Compound; Space group; Case; Functional; Atomic volume [A^3/atom]
KBi2ScTiOs2O12; R3; -; HSE06 hybrid DFT; 13.0
orthorhombic WRh; Pmma; NSP calculation; r2SCAN meta-GGA; 14.6